Simulation summary

crystal & system & functional & remark & quadrupole coupling C_Q of ⁶⁷Zn [MHz] & field-gradient asymmetry η \\
\hline
amorphous gallium-zinc oxide (2:1 Ga:Zn) & Zn atom (bonded to 4 O; 2.54 Å from the defect) at interstitial H (charge +1; as a hydroxyl; nearest metals Ga at 2.4 Å, Zn at 2.5 Å, Zn at 2.6 Å, Ga at 2.7 Å and Ga at 3.0 Å) & r2SCAN & such values missed their lab check; a learned potential made the glass; includes a lasting rearrangement of the glass & 22.0 & 0.57 \\
amorphous indium-zinc oxide (1:2 In:Zn) & Zn atom (bonded to 4 O at 1.92 to 2.04 Å) (the higher in coupling of 2 such), defect-free, quenched sample 7 & r2SCAN & such values missed their lab check; a learned potential made the glass & 15.3 & 0.33 \\